Calculated properties

HSE06 run on ThRuTe (F-43m) finished: theoretical energy gap = 0.7 eV
HSE06 run on half-Heusler BiPtLu (F-43m, cubic) finished: theoretical energy gap = 0.0 eV
r2SCAN, on the structure from HSE06 run on CuSi2N3 (Cmc21) finished: high-frequency dielectric constant calculated with r2SCAN = 5.27
PBE run on Rb2LiDyBr6 (Fm-3m) finished: enthalpy of formation = -1.8 eV atom⁻¹
PBE run on RuLaBa2O6 (C2/m, monoclinic) finished: enthalpy of formation = -2.4 eV atom⁻¹
r2SCAN run on SnTi5 (Cmmm, orthorhombic) finished: modulus of rigidity = 37 GPa, Young's modulus = 99 GPa
HSEsol run on Ga2SeS2 (Cc) finished: atomic volume = 22 Å3/atom
r2SCAN+rVV10 run on NiIBr (Pnma, orthorhombic) finished: largest atomic magnetic moment = 1.43 μB, volume magnetization μ_0M = 0.00 T, energy gain of the FM state over the most stable alternative spin configuration = -42 meV per magnetic atom